{"compound": "rutile SnO2", "space_group": "P42/mnm", "system": "at 4 GPa", "observed": "SnO2 (rutile, P42/mnm) at ambient pressure: band gap = 3.7 eV (0 K)", "method": "HSE06@PBE", "theoretical smallest direct gap [eV]": 2.931}
{"compound": "rock-salt NbC", "space_group": "Fm-3m", "observed": "C44 = 150 GPa (rock salt, single crystal), Poisson's ratio = 0.21 (fcc), Debye temperature = 761 K (NaCl type, calorimetric)", "method": "DFT (PBE)", "elastic stiffness coefficient c44 [GPa]": 167.3, "VRH Poisson's ratio": 0.226, "longitudinal sound velocity vl (polycrystalline) [km/s]": 8.603, "S-wave velocity of the polycrystalline material [km/s]": 5.121, "θD from the mean sound velocity [K]": 753.1}
{"compound": "HfZr₂C₃", "space_group": "I4/mmm", "system": "in the HfTa₂C₃ lattice", "method": "DFT (PBEsol)", "density of states N(E) averaged over approximately EF ± 0.2 eV [states/eV per atom]": 0.129}
{"compound": "NbW₂", "space_group": "I4/mmm", "method": "DFT (PBEsol)", "volume [A^3/atom]": 16.2}